Simulation summary

According to r2SCAN+rVV10, Ba<sub>2</sub>GeO<sub>3</sub> in No. 14 has a net spin moment of 0.00 μB per atom.
At the r2SCAN meta-GGA level, FeAl<sub>2</sub>Si<sub>2</sub> in No. 12 shows a net spin moment of 0.00 μB per atom.
At the r2SCAN+rVV10 level, barium titanium borate (BaTi(BO<sub>3</sub>)<sub>2</sub>) in No. 163 shows a net spin moment of 0.00 μB per atom.
According to r2SCAN+rVV10, RbAgSnBi<sub>2</sub> in No. 107 has a net spin moment of 0.00 μB per atom.
According to r2SCAN meta-GGA, MnFe<sub>2</sub>GaN<sub>4</sub> in No. 82 has a net spin moment of 0.50 μB per atom.
At the r2SCAN meta-GGA level, FeGa<sub>2</sub> in No. 139 shows a net spin moment of 0.00 μB per atom.
At the HSEsol level, MnAs<sub>2</sub>O<sub>4</sub> in No. 135 shows a net spin moment of 0.00 μB per atom.
According to r2SCAN meta-GGA, Ba<sub>3</sub>B<sub>2</sub> in No. 12 has a net spin moment of 0.05 μB per atom.